Computed values

According to r²SCAN+rVV10, a (1 1 0)-oriented Eu₃Al₂As₄ surface (C2/c) (Eu termination above As) has an out-of-plane displacement of outer europium atoms (positive away from the slab centre) of -0.16 Å.